First-principles data

harmonic transition-state theory on optB88-vdW//rev-vdW-DF2 predicts that the reaction RuO(PhEt)* → RuO* + PhEt* on Ru(10-15) (PhEt: ethylbenzene) (remark: the same calculation in rev-vdW-DF2 missed its lab check on barriers; the barrier may be too low, as DFT didn't follow the whole path) has a 200 °C forward rate constant, log10(k/s⁻¹) of 9.9, a 300 °C forward rate constant, log10(k/s⁻¹) of 10.4, a 400 °C forward rate constant, log10(k/s⁻¹) of 10.8 and a log10(k$_{rev}$/s⁻¹) at 300 °C, per site at unit coverages of 7.9.
harmonic transition-state theory on rev-vdW-DF2 predicts that the reaction CHCHCCHCH* → CHCHCCH* + CH* on Cu(111) (remark: this method missed its lab check on barriers) has a 200 °C forward rate constant, log10(k/s⁻¹) of -8.4, a 300 °C forward rate constant, log10(k/s⁻¹) of -4.6, a 400 °C forward rate constant, log10(k/s⁻¹) of -1.9 and a log10(k$_{rev}$/s⁻¹) at 300 °C, per site at unit coverages of 7.4.
harmonic transition-state theory on rev-vdW-DF2 gives Co(CO)_ads → Co_ads + CO_ads on Co/Si-terminated CoSi$_2$(110) (remark: this method missed its lab check on barriers) a 200 °C forward rate constant, log10(k/s⁻¹) of 6.8, a 300 °C forward rate constant, log10(k/s⁻¹) of 7.8, a 400 °C forward rate constant, log10(k/s⁻¹) of 8.6 and a log10(k$_{rev}$/s⁻¹) at 300 °C, per site at unit coverages of 6.4.
harmonic transition-state theory on RPBE//rev-vdW-DF2 gives the reaction Mo((CH3)3CN)Cl* → Mo((CH3)3CN)* + Cl* on Mo(110) a 200 °C forward rate constant, log10(k/s⁻¹) of 8.3, a 300 °C forward rate constant, log10(k/s⁻¹) of 9.1 and a 400 °C forward rate constant, log10(k/s⁻¹) of 9.6.
harmonic transition-state theory on RPBE//rev-vdW-DF2 predicts that the surface reaction RhH(PF$_3$)$_2$(ads) + H(ads) → Rh(PF$_3$)$_2$(ads) + H$_2$(ads) on Al/Rh-terminated RhAl(110) (remark: a much lower path may exist; only an estimate, as no saddle converged) has a lg(k$_f$/s⁻¹) at 200 °C, site-normalised, unit coverages of -5.5, a lg(k$_f$/s⁻¹) at 300 °C, site-normalised, unit coverages of -2.4, a lg(k$_f$/s⁻¹) at 400 °C, site-normalised, unit coverages of -0.2 and a log10(k$_{rev}$/s⁻¹) at 300 °C, per site at unit coverages of -0.7.
harmonic transition-state theory on r2SCAN+rVV10//rev-vdW-DF2 predicts that the reaction Rh(C2H4)(Cp)* → Rh(C2H4)* + (Cp)* on Si-terminated MnP-type RhSi(011) (axes b < a < c) (remark: the same calculation in rev-vdW-DF2 missed its lab check on barriers; the barrier may be far too high, as the path may not begin at the reactant's lowest pose; DFT didn't follow the whole path) has a 200 °C forward rate constant, log10(k/s⁻¹) of 6.0, a 300 °C forward rate constant, log10(k/s⁻¹) of 7.2, a 400 °C forward rate constant, log10(k/s⁻¹) of 8.0 and a log10(k$_{rev}$/s⁻¹) at 300 °C, per site at unit coverages of 7.4.
harmonic transition-state theory on r2SCAN+rVV10//rev-vdW-DF2 predicts that the surface reaction SiHOC(CH$_3$)(CHC(CH$_3$)(O))(ads) → SiOC(CH$_3$)(CHC(CH$_3$)(O))(ads) + H(ads) on PtSi(011) with Si termination (b < a < c setting) (remark: the same calculation in rev-vdW-DF2 missed its lab check on barriers) has a 200 °C forward rate constant, log10(k/s⁻¹) of 6.9, a 300 °C forward rate constant, log10(k/s⁻¹) of 8.1, a 400 °C forward rate constant, log10(k/s⁻¹) of 8.9 and a log10(k$_{rev}$/s⁻¹) at 300 °C, per site at unit coverages of 6.8.
harmonic transition-state theory on r2SCAN+rVV10//rev-vdW-DF2 predicts that Nb(CH$_3$O)$_2$(ads) → Nb(CH$_3$O)(ads) + CH$_3$O(ads) on NbSi$_2$(10-12) with Si termination (remark: the same calculation in rev-vdW-DF2 missed its lab check on barriers; the saddle has no imaginary mode on a rigid slab) has a 200 °C forward rate constant, log10(k/s⁻¹) of 11.4, a 300 °C forward rate constant, log10(k/s⁻¹) of 11.7, a 400 °C forward rate constant, log10(k/s⁻¹) of 11.8 and a log10(k$_{rev}$/s⁻¹) at 300 °C, per site at unit coverages of 8.2.
harmonic transition-state theory on r2SCAN+rVV10//rev-vdW-DF2 predicts that the reaction CF3C(O)2CHC(CF3)O* → hfac* + O* on Rh(111) (hfac: hexafluoroacetylacetonate) (remark: the same calculation in rev-vdW-DF2 missed its lab check on barriers; the slab's lower magnetic state isn't used) has a 200 °C forward rate constant, log10(k/s⁻¹) of 9.7, a 300 °C forward rate constant, log10(k/s⁻¹) of 10.3, a 400 °C forward rate constant, log10(k/s⁻¹) of 10.6 and a log10(k$_{rev}$/s⁻¹) at 300 °C, per site at unit coverages of 2.2.
harmonic transition-state theory on optB88-vdW//rev-vdW-DF2 predicts that the decomposition of adsorbed SiClN(C(CH$_3$)(NCH(CH$_3$)$_2$))(CH(CH$_3$)$_2$) to adsorbed N,N'-diisopropylacetamidinate and adsorbed SiCl on the Ni termination of δ-Ni$_2$Si(100) (indexed with b < a < c) (iPr-amd: N,N'-diisopropylacetamidinate) (remark: the same calculation in rev-vdW-DF2 missed its lab check on barriers) has a 200 °C forward rate constant, log10(k/s⁻¹) of 5.9, a 300 °C forward rate constant, log10(k/s⁻¹) of 7.1, a 400 °C forward rate constant, log10(k/s⁻¹) of 7.9 and a log10(k$_{rev}$/s⁻¹) at 300 °C, per site at unit coverages of 7.4.
harmonic transition-state theory on RPBE//rev-vdW-DF2 gives the reaction Ir(hfac)(CO)2* → Ir(CF3C(O)CC(CF3)O)(CO)2* + H* on Ir(111) (hfac: hexafluoroacetylacetonate) a 200 °C forward rate constant, log10(k/s⁻¹) of 4.1, a 300 °C forward rate constant, log10(k/s⁻¹) of 5.8, a 400 °C forward rate constant, log10(k/s⁻¹) of 7.0, a log10(k$_{rev}$/s⁻¹) at 300 °C, per site at unit coverages of 3.3 and a reactive sticking coefficient at 300 °C (log10) of -13.2.
harmonic transition-state theory on optB88-vdW//rev-vdW-DF2 predicts that CH$_3$CHCH* dissociation to CH$_3$CCH* + H* at the (111) surface of nickel (remark: the same calculation in rev-vdW-DF2 missed its lab check on barriers) has a 200 °C forward rate constant, log10(k/s⁻¹) of 9.6, a 300 °C forward rate constant, log10(k/s⁻¹) of 10.1, a 400 °C forward rate constant, log10(k/s⁻¹) of 10.5 and a log10(k$_{rev}$/s⁻¹) at 300 °C, per site at unit coverages of 4.4.
harmonic transition-state theory on optB88-vdW//rev-vdW-DF2 gives the reaction Zr(N(CH3)2)2* + H* → Zr(N(CH3)2)* + HN(CH3)2* on Si-terminated ZrSi2(021) (axes c < a < b) (remark: the same calculation in rev-vdW-DF2 missed its lab check on barriers; the saddle is only one stage's, and another may be higher; DFT didn't follow the whole path) a lg(k$_f$/s⁻¹) at 200 °C, site-normalised, unit coverages of 1.5, a lg(k$_f$/s⁻¹) at 300 °C, site-normalised, unit coverages of 3.6, a lg(k$_f$/s⁻¹) at 400 °C, site-normalised, unit coverages of 5.1 and a log10(k$_{rev}$/s⁻¹) at 300 °C, per site at unit coverages of 9.1.
harmonic transition-state theory on rev-vdW-DF2 predicts that the reaction cyclo[CCH2CH2CHCHCH2CH2CH]* → cyclo[CCH2CH2CHCHCHCH2CH]* + H* on Al-terminated θ-CuAl2(001) (remark: this method missed its lab check on barriers) has a 200 °C forward rate constant, log10(k/s⁻¹) of 1.9, a 300 °C forward rate constant, log10(k/s⁻¹) of 3.8, a 400 °C forward rate constant, log10(k/s⁻¹) of 5.1 and a log10(k$_{rev}$/s⁻¹) at 300 °C, per site at unit coverages of 5.6.
harmonic transition-state theory on rev-vdW-DF2 gives the reaction AlFI* → AlF* + I* on Al-terminated γ-TiAl(110) (remark: this method missed its lab check on barriers) a 200 °C forward rate constant, log10(k/s⁻¹) of 10.0, a 300 °C forward rate constant, log10(k/s⁻¹) of 10.5, a 400 °C forward rate constant, log10(k/s⁻¹) of 10.9 and a log10(k$_{rev}$/s⁻¹) at 300 °C, per site at unit coverages of 12.0.
harmonic transition-state theory on optB88-vdW//rev-vdW-DF2 predicts that the reaction CH2C(CH2)NH2* → CH2C(CH)NH2* + H* on Mo/N-terminated β-Mo2N(001) (remark: the same calculation in rev-vdW-DF2 missed its lab check on barriers; the program warned about an electronic state) has a 200 °C forward rate constant, log10(k/s⁻¹) of 7.9, a 300 °C forward rate constant, log10(k/s⁻¹) of 8.7, a 400 °C forward rate constant, log10(k/s⁻¹) of 9.3 and a log10(k$_{rev}$/s⁻¹) at 300 °C, per site at unit coverages of 6.3.
harmonic transition-state theory on optB88-vdW//rev-vdW-DF2 predicts that the reaction chd* → cyclo[CH2CHCHCHCHCH]* + H* on Si-terminated C54-TiSi2(111) (chd: 1,3-cyclohexadiene) (remark: the same calculation in rev-vdW-DF2 missed its lab check on barriers) has a 200 °C forward rate constant, log10(k/s⁻¹) of 6.7, a 300 °C forward rate constant, log10(k/s⁻¹) of 8.0, a 400 °C forward rate constant, log10(k/s⁻¹) of 8.9, a log10(k$_{rev}$/s⁻¹) at 300 °C, per site at unit coverages of 7.7 and a reactive sticking coefficient at 300 °C (log10) of -3.2.
harmonic transition-state theory on rev-vdW-DF2 predicts that the decomposition of adsorbed SiH$_2$I$_2$ to adsorbed SiHI$_2$ and adsorbed H on silicon-terminated tetragonal MoSi$_2$(112) with 16.9 extra silicon atoms preadsorbed per square nanometer (A = 1.24 nm²) (remark: this method missed its lab check on clean surfaces' barriers; the surface itself rearranges; the layer rearranges into a lower form than its reference; the layer has a lower arrangement that the search missed; counts from the reactant's rearranged layer; a lower path, on which other bonds change too, may exist) has a 200 °C forward rate constant, log10(k/s⁻¹) of 10.4, a 300 °C forward rate constant, log10(k/s⁻¹) of 10.8, a 400 °C forward rate constant, log10(k/s⁻¹) of 11.1 and a log10(k$_{rev}$/s⁻¹) at 300 °C, per site at unit coverages of -1.0.
harmonic transition-state theory on RPBE//rev-vdW-DF2 predicts that the reaction C$_2$H$_4$* → CH$_2$CH* + H* on Ru/Si-terminated CsCl-type RuSi(110) has a 200 °C forward rate constant, log10(k/s⁻¹) of 2.9, a 300 °C forward rate constant, log10(k/s⁻¹) of 4.5, a 400 °C forward rate constant, log10(k/s⁻¹) of 5.7, a log10(k$_{rev}$/s⁻¹) at 300 °C, per site at unit coverages of 8.7 and a reactive sticking coefficient at 300 °C (log10) of -9.9.
harmonic transition-state theory on r2SCAN+rVV10//rev-vdW-DF2 predicts that CH$_3$C(CH$_3$)N* dissociation to CH$_3$C(CH$_2$)N* + H* at the (0001) surface of cobalt (remark: the same calculation in rev-vdW-DF2 missed its lab check on barriers) has a 200 °C forward rate constant, log10(k/s⁻¹) of 3.1, a 300 °C forward rate constant, log10(k/s⁻¹) of 4.7, a 400 °C forward rate constant, log10(k/s⁻¹) of 5.9 and a log10(k$_{rev}$/s⁻¹) at 300 °C, per site at unit coverages of 2.4.
harmonic transition-state theory on RPBE//rev-vdW-DF2 predicts that the reaction Co(tmeda)Cl2* + AlI2* → Co(tmeda)Cl* + AlClI2* on Al/Co-terminated CoAl(110) (tmeda: tetramethylethylenediamine) (remark: may include the slab's own magnetism; a bond is so stretched that an adsorbate may be little more than its pieces; the barrier may be far too high, as the path may not begin at the reactant's lowest pose; further bonds break past the saddle) has a lg(k$_f$/s⁻¹) at 200 °C, site-normalised, unit coverages of -1.0, a lg(k$_f$/s⁻¹) at 300 °C, site-normalised, unit coverages of 1.3 and a lg(k$_f$/s⁻¹) at 400 °C, site-normalised, unit coverages of 2.9.
harmonic transition-state theory on RPBE//rev-vdW-DF2 predicts that the reaction AlH2(Cp)* → AlH(Cp)* + H* on Al-terminated RuAl(100) (remark: the saddle has no imaginary mode on a rigid slab) has a 200 °C forward rate constant, log10(k/s⁻¹) of 3.9, a 300 °C forward rate constant, log10(k/s⁻¹) of 5.5, a 400 °C forward rate constant, log10(k/s⁻¹) of 6.6, a log10(k$_{rev}$/s⁻¹) at 300 °C, per site at unit coverages of 10.6 and a reactive sticking coefficient at 300 °C (log10) of -0.1.
harmonic transition-state theory on RPBE//rev-vdW-DF2 gives the reaction Ti(CH3CH(CH3)O)3(NH3)* → Ti(CH3CH(CH3)OH)(CH3CH(CH3)O)2(NH2)* on N/Ti-terminated TiN(100) a 200 °C forward rate constant, log10(k/s⁻¹) of 4.7, a 300 °C forward rate constant, log10(k/s⁻¹) of 6.1, a 400 °C forward rate constant, log10(k/s⁻¹) of 7.1 and a log10 k$_r$ (s⁻¹) for the reverse reaction at 300 °C of 9.6.
harmonic transition-state theory on RPBE//rev-vdW-DF2 gives the surface dissociation step SiF$_4$* + * → SiF$_3$* + F* on Ni/Si-terminated NiSi(111) a 200 °C forward rate constant, log10(k/s⁻¹) of 2.1, a 300 °C forward rate constant, log10(k/s⁻¹) of 3.8, a 400 °C forward rate constant, log10(k/s⁻¹) of 4.9, a log10(k$_{rev}$/s⁻¹) at 300 °C, per site at unit coverages of -3.8 and a reactive sticking coefficient at 300 °C (log10) of -12.1.
harmonic transition-state theory on optB88-vdW//rev-vdW-DF2 gives the reaction Ta(N(CH3)2)3(NH)* → Ta(N(CH3)2)3* + NH* on N-terminated ε-TaN(10-11) (remark: the same calculation in rev-vdW-DF2 missed its lab check on barriers; the saddle has no imaginary mode on a rigid slab) a 200 °C forward rate constant, log10(k/s⁻¹) of 0.9, a 300 °C forward rate constant, log10(k/s⁻¹) of 2.9, a 400 °C forward rate constant, log10(k/s⁻¹) of 4.3 and a log10(k$_{rev}$/s⁻¹) at 300 °C, per site at unit coverages of 2.6.
harmonic transition-state theory on rev-vdW-DF2 predicts that the elementary step *CH$_2$C(O)CHC(CH$_2$)O → *CH$_2$CCHC(CH$_2$)O + *O over Sc/Si-terminated ScSi(010) (lattice parameters ordered c < a < b) (remark: this method missed its lab check on barriers) has a 200 °C forward rate constant, log10(k/s⁻¹) of -3.8, a 300 °C forward rate constant, log10(k/s⁻¹) of -0.9 and a 400 °C forward rate constant, log10(k/s⁻¹) of 1.2.
harmonic transition-state theory on optB88-vdW//rev-vdW-DF2 predicts that the reaction Ti(N(CH3)2)2Cl2* → Ti(CH3NCH2)(N(CH3)2)Cl2* + H* on Al-terminated Al3Ti(110) (remark: the same calculation in rev-vdW-DF2 missed its lab check on barriers) has a 200 °C forward rate constant, log10(k/s⁻¹) of -2.8, a 300 °C forward rate constant, log10(k/s⁻¹) of 0.0, a 400 °C forward rate constant, log10(k/s⁻¹) of 2.0, a log10(k$_{rev}$/s⁻¹) at 300 °C, per site at unit coverages of 3.2 and a reactive sticking coefficient at 300 °C (log10) of -2.8.
harmonic transition-state theory on rev-vdW-DF2 gives the reaction AlCpCl2* → AlCpCl* + Cl* on Al/Sc-terminated Al3Sc(111) (remark: this method missed its lab check on barriers) a 200 °C forward rate constant, log10(k/s⁻¹) of 11.3, a 300 °C forward rate constant, log10(k/s⁻¹) of 11.5, a 400 °C forward rate constant, log10(k/s⁻¹) of 11.7, a log10(k$_{rev}$/s⁻¹) at 300 °C, per site at unit coverages of 10.3 and a reactive sticking coefficient at 300 °C (log10) of 0.0.
harmonic transition-state theory on r2SCAN+rVV10//rev-vdW-DF2 gives the reaction WOI2* → WI2* + O* on Si-terminated tetragonal WSi2(112) (remark: the same calculation in rev-vdW-DF2 missed its lab check on barriers; the surface itself rearranges; the saddle has no imaginary mode on a rigid slab; the barrier may be too low, as DFT didn't follow the whole path) a 200 °C forward rate constant, log10(k/s⁻¹) of 6.4, a 300 °C forward rate constant, log10(k/s⁻¹) of 7.5, a 400 °C forward rate constant, log10(k/s⁻¹) of 8.3 and a log10(k$_{rev}$/s⁻¹) at 300 °C, per site at unit coverages of 1.4.
harmonic transition-state theory on r2SCAN+rVV10//rev-vdW-DF2 predicts that the reaction Co(CO)3(NO)* → Co(CO)3* + NO* on Co/Si-terminated CoSi(100) precovered with 6.8 Cl per nm² (A = 1.17 nm²) (remark: the same calculation in rev-vdW-DF2 missed its lab check on clean surfaces' barriers; the surface itself rearranges; a bond is so stretched that an adsorbate may be little more than its pieces; the layer rearranges into a higher form than its reference, and a lower one may exist; the slab's lower magnetic state isn't used; may be too fast, as any rise to the separated fragments isn't counted) has a 200 °C forward rate constant, log10(k/s⁻¹) of -2.0, a 300 °C forward rate constant, log10(k/s⁻¹) of 0.6 and a 400 °C forward rate constant, log10(k/s⁻¹) of 2.4.
harmonic transition-state theory on optB88-vdW//rev-vdW-DF2 gives CCCH$_2$CH(O)O* dissociation to CCCHCH(O)O* + H* at the (110) surface of tungsten (remark: the same calculation in rev-vdW-DF2 missed its lab check on barriers) a 200 °C forward rate constant, log10(k/s⁻¹) of 2.6, a 300 °C forward rate constant, log10(k/s⁻¹) of 4.4, a 400 °C forward rate constant, log10(k/s⁻¹) of 5.7 and a log10(k$_{rev}$/s⁻¹) at 300 °C, per site at unit coverages of 5.4.